formula	symmetry	case	method	remark	result
Sn2PbBaO6	Amm2	biaxial ε∥ = -1%, (001) plane	PBEsol	doubtful	harmonic mean of the directional hole effective masses 1.369 m_e
SnGe3Te4	Cm	-1% biaxial strain in the (001) plane	LDA	-	computed VBM–CBM gap 0.38 eV
Al6AgAuHf4	C2/m	(001) biaxial strain, ε∥ = +2%, ε⊥ = 0	PBEsol	doubtful: the average over energy may be far from the value at the Fermi level itself, and can even change the other way	density of states within about 0.4 eV of the Fermi energy 0.666 states/eV per atom
KNbO3	Amm2	+0.75% shear strain between [100] and [010]	PBE0	-	computed VBM–CBM gap 4.08 eV
BaNi2As2	C2/m	-	CHGNet 0.3.0 (machine-learned potential)	-	atomic volume 20.5 Å3/atom
CrPS4	C2/m	(001) biaxial strain, ε∥ = -2.25%, ε⊥ = 0	rev-vdW-DF2	-	magnetic moment per atom 0.50 μB per atom
NbScCl8	P2	-	SevenNet-l3i5+D3(BJ) (machine-learned potential)	-	ΔEf -1.64 eV/atom
beta-Sn3N4	-	-	LAK	doubtful	harmonic mean of the directional hole effective masses 2.611 m_e